{"compound": "one Xe atom on freestanding graphene perforated by a six-carbon, single-hexagon pore", "method": "transition-state theory on RPBE-D3(0) on r2SCAN+rVV10 geometries", "remark": "not checked against measurements; rough, by a factor of ten or more; no tunnelling", "base-10 logarithm of the membrane-crossing rate per opening in s⁻¹ from the gas phase at 1 bar and 25 °C": -2.3, "base-10 logarithm of the membrane-crossing rate per opening in s⁻¹ from the gas phase at 1 bar and 400 °C": 2.4}